DFT results

We ran PBE+D4 on GaP in R$\bar{3}$m (-1% (11$\bar{2}$0) biaxial strain) and found that its reciprocal of the direction-averaged inverse hole effective mass is 0.224 m0, its total energy per atom referenced to zero strain is 2.254 meV/atom and its avg. in-plane stress (+ = tension) is -1.866 GPa. Measurements on unstrained GaP (F-43m) find a hole mass of 0.5 m_e (mean value). When SiGeO$_4$ in P1 (at a pressure of 2 GPa) is calculated with PBE (remark: doubtful), the reciprocal of the direction-averaged inverse hole effective mass is 3.194 m0. When open-framework Si (Si24) (-3% (100) biaxial strain) is calculated with r2SCAN+rVV10, the reciprocal of the direction-averaged inverse hole effective mass is 0.295 m0, the total energy per atom referenced to zero strain is 25.95 meV/atom and the avg. in-plane stress (+ = tension) is -6.616 GPa. Measurements on unstrained Si (Fd-3m) find a hole mass of 0.49 m_e (300 K). When alpha-NaS (+2.4% (0001) biaxial strain) is calculated with PBE, the reciprocal of the direction-averaged inverse hole effective mass is 1.119 m0, the total energy per atom referenced to zero strain is 4.559 meV/atom and the avg. in-plane stress (+ = tension) is 1.487 GPa. When Cd2MnSeTe2 in Imm2 (-3% biaxial strain in the (001) plane) is calculated with PBEsol (remark: doubtful: the gap is so narrow that the bands may be inverted), the reciprocal of the direction-averaged inverse hole effective mass is 0.091 m0. When CdZnSe$_2$ in P$\bar{4}$m2 is calculated with r2SCAN, the reciprocal of the direction-averaged inverse hole effective mass is 0.256 m0. When GaAl$_3$P$_2$Sb$_2$ in P$\bar{4}$m2 is calculated with r2SCAN+D3(BJ), the reciprocal of the direction-averaged inverse hole effective mass is 0.245 m0, the Voigt–Reuss–Hill shear modulus is 40.82 GPa, the modulus of elasticity (Hill average) is 103.2 GPa, the C11 is 137.7 GPa and the C12 is 29.53 GPa. We ran LDA on BN in P6$_3$/mmc (remark: doubtful) and found that its reciprocal of the direction-averaged inverse hole effective mass is 0.901 m0.